Simulation summary

r2SCAN on HSE06 geometries predicts that Si on C's site next to Ti on Si's site in 4H-SiC (P63mc) (4H polytype, charge +1, spin 1/2, on the quasi-cubic site of C and the quasi-cubic site of Si, about C3v symmetry, nucleus: Si with 3 Si at 2.19 to 2.20 Å and 1 Ti at 2.49 Å, part of the defect and with the most spin) has an integrated spin magnetization in the atom's Voronoi volume of 0.346 electrons.
r2SCAN on HSE06 geometries predicts that the Ta<sub>Hf</sub>–La<sub>Hf</sub> pair in monoclinic hafnium oxide (charge -1, spin 1/2, about C1 symmetry, nucleus: Hf with 7 O at 2.05 to 2.23 Å, 3.39 Å from the atom with the most spin) has an integrated spin magnetization in the atom's Voronoi volume of 0.010 electrons.